HSEsol gives AlGa4InN6 (Cm) a theoretical maximum gap around the Fermi energy of 2.662 eV and a theoretical E_LUMO − E_HOMO of 2.662 eV. rev-vdW-DF2 gives ZnSiTe3 (R3m) an enthalpy of formation of -0.02 eV/atom. r²SCAN gives a C-for-P substitution (site 2 of 3) in ordered AlP0.5As0.5 (Pm) (8.33% C-doped) a lattice parameter a of 6.793 angstrom, a unit-cell parameter b of 3.900 angstrom, a c-axis length of 9.583 angstrom, an average distance from the impurity site to the 4 nearest atoms of 2.004 angstrom and a volumetric strain based on volume per atom of -2.199 %. r²SCAN+rVV10 gives a neutral Sn-on-Si antisite in ordered Si0.5Ge0.25Sn0.25 (P-4m2) (biaxial ε∥ = +2.4% on (001), 32 atoms/cell) a theoretical E_LUMO − E_HOMO of 0.127 eV. PET-OMAD-S (machine-learned potential) predicts that Sn2Si3C4Ge (P3m1) has a V/N of 14.4 Å³ per atom. PBE predicts that the (001) surface of TiSe (Pnma) (9.4 Å film) has a mean nearest-neighbor separation of 2.538 angstrom, a slab thickness between the outermost nuclei of 8.621 angstrom and a minimum nearest-neighbour distance of 2.498 angstrom. PBEsol gives the (11-20) facet of PdRb2C2 (P-3m1) (10.7 Å thick) a VBM depth below vacuum of 2.45 eV. PBE predicts that the (100) facet of Ni3Pd2 (C2/m) (11.2 Å thick) has an electron work function of 4.85 eV. r²SCAN predicts that rock-salt YbSe has a density of states N(E) averaged over approximately EF ± 0.4 eV of 0.795 states/eV per atom. PW91 gives the (11-20) facet of ZnScInO4 (R3m) (8.5 Å thick) (remark: doubtful: it includes the strain energy of another functional's geometry) an E_surf of 1.13 J m-2. r²SCAN predicts that Te substituting for Se in TiSSe (P3m1) (1 in 9) has a density of states N(E) averaged over approximately EF ± 0.4 eV of 0.233 states/eV per atom. optB88-vdW gives neutral O at an interstitial site in MoTi2Si6 (C222) (relative to the pure elements, supercell of 36 atoms) (remark: doubtful: it includes the strain energy of another functional's geometry) a defect formation energy of -0.47 eV. PBE gives a neutral Se vacancy (3-fold site) in Nb2Se3 (P-1) (30-atom simulation cell, Se-rich chemical potentials) a defect formation energy of 2.92 eV. PET-OMat-S (machine-learned potential) gives the (100) facet of VFeSi2 (P21) (4.6 Å thick) an E_surf of 1.84 J m-2. PBEsol predicts that the (11-20) surface of InAl2BP4 (P3m1) (7.5 Å film) has an electron affinity (EA) of 4.02 eV. rev-vdW-DF2 predicts that a neutral Sb-on-Se antisite (next to 3 Ge) in GeSb2Se2Te2 (R3m) (relative to the pure elements, supercell of 28 atoms) has a defect formation energy of 0.73 eV.